## FeIr7 (Fm-3m), at 10 GPa
HSE06 results
remark: not the ground state
spin polarization near EF: -5.61 %
largest local spin magnetic moment μ_spin: 3.708 μB